Computed values

R3m MoS2(0001) on P42/mnm GeO2(110) | r2SCAN+rVV10 with HSE06 band edges | valence offset (film less substrate): 3.42 eV | conduction offset (film less substrate): 1.08 eV
Cu(111)/Al-terminated 211 MAX-structured Nb2AlC(0001) interface | r2SCAN+rVV10 | spacing: 2.07 Å
YAu on a 3C-SiC(110) substrate | r²SCAN | interface energy: 1.83 J/m²
crystalline Hf3W/amorphous ZrO2 gate stack, with 2 interfacial O atoms per nm² | r2SCAN with HSE06 band edges (remark: a learned potential made the glass; doubtful) | hole barrier: 4.324 eV
Cu host with In solute at T = 650 K | r²SCAN | free energy of segregation to grain boundaries: -0.561 eV | segregation energy at the deepest site: -0.925 eV | volume added per dissolved atom: 9.811 Å³
tetragonal InGaP2(001) [zincblende (100)]/cubic GaAs(100) junction, coincidence cell 2 | r2SCAN+rVV10 (remark: not checked against measurements) | valence offset (film less substrate): -0.31 eV | conduction offset (film less substrate): 0.14 eV; vs expt.: the interface of GaAs with Ga0.5In0.5P: conduction band offset = 0.1 eV (Ga0.5In0.5P's edge is the higher, film, random alloy, type I, approximate, high-pressure photoluminescence); the interface of GaAs with In0.5Ga0.5P: valence band offset = 0.29 eV (GaAs's edge is the higher)
P4/nmm LaOCl(001) on I41/amd Mo2N(001) | r2SCAN+rVV10 (remark: this method missed its lab check) | static permittivity of the film's bulk crystal along the normal: 10.5 | electronic permittivity of the film's bulk crystal along the normal: 3.95
Sn(100)/bixbyite-structured Sc2O3(110) interface | r2SCAN+rVV10 (remark: this method failed a lab check: a work of adhesion's change between two substrates) | work of separation: 0.68 J/m² | work of adhesion (at most twice the metal's surface energy): 0.68 J/m² | contact angle: 81 degrees
film of monoclinic TaSb2(10-1) on orthorhombic Ag2GeO3(010) | r2SCAN+rVV10 (remark: this method failed a lab check: work of separation) | work of separation: 1.12 J/m²
amorphous Si0.7P0.3O2.15/ML WSe2 | dielectric-dependent PBE0 (remark: a learned potential made the glass; this method failed its lab check) | calculated insulator gap: 9.369 eV
film of hexagonal BN(0001) on rhombohedral Ga2O3(0001) | r2SCAN+rVV10 | work of separation: 0.55 J/m² | shortest distance across: 2.53 Å | interface dipole: -1.44 eV
Ni(001)/spinel-structured MgGa2O4(001) interface | r2SCAN+rVV10 with HSE06 band edges | electron barrier: 1.55 eV
Cd3W/amorphous ZrO2 gate stack | r2SCAN with HSE06 band edges (remark: a learned potential made the glass; doubtful) | hole barrier: 4.031 eV
ZrGe on an O-terminated diamond(100) substrate | r²SCAN | interface energy: -5.62 J/m²
film of cubic MgCu2(110) on monoclinic NbSe3(001) | r2SCAN+rVV10 | work of separation: 1.58 J/m² | shortest distance across: 2.32 Å | contact potential: -1.22 eV
TaC(100)/ML BiOI | r2SCAN+rVV10 with HSE06 band edges (remark: this method failed a lab check: a barrier's change between two contacts, against spectra) | hole barrier: 2.647 eV
film of orthorhombic GdScO3(110) on orthorhombic Si2N2O(100) | r2SCAN+rVV10 | shortest distance across: 1.62 Å
LaScO3/SrZr0.5Hf0.5O3 on SrZrO3(001) | a dielectric-dependent hybrid+SOC | hole barrier from the first layer into the second: 0.542 eV | calculated first layer's gap: 6.090 eV | calculated second layer's gap: 6.172 eV
CoSn2 on a SiGe(100) substrate | r²SCAN | interface energy: 0.76 J/m²
P63/mmc InSe(0001) on P-1 In4Sn3O12(001) | r2SCAN+rVV10 | work of separation: 0.32 J/m² | shortest distance across: 2.84 Å | interface dipole: -0.39 eV
Os(0001)/HfO2(210) (polar orthorhombic hafnia type) interface | r2SCAN+rVV10 | spacing: 1.98 Å
cubic BN(110)/cubic BP(110) junction | r2SCAN+rVV10 with HSE06 band edges | valence offset (film less substrate): -2.19 eV | conduction offset (film less substrate): 1.65 eV
film of orthorhombic NiSb2(101) on rhombohedral TeO3(12-32) | r2SCAN+rVV10 (remark: this method failed a lab check: work of separation) | work of separation: 1.59 J/m²
Y3Pt/amorphous HfO2 gate stack | r2SCAN with HSE06 band edges (remark: a learned potential made the glass; doubtful) | hole barrier: 4.595 eV